DFT results

According to RPBE ΔSCF on r²SCAN+rVV10 geometries, a surface Cu atom (bonded to H and 9 Cu; level with the adsorbate-free surface's top heavy atom; one of 2 alike) beside the adsorbed product of the step C5H5* → C5H4* + H* (earlier: Cp is adsorbed alone) on bare Cu(111) (coverage 1.14 per nm²) (remark: its lab check passed, but had no case like this; the product may have lower forms) has a core-level Cu 2p3/2 binding energy (from the Fermi level, calibrated to one measured line) of 932.73 eV and a core-level Cu 2p3/2 binding-energy shift (relative to the substrate's own line) of -0.08 eV.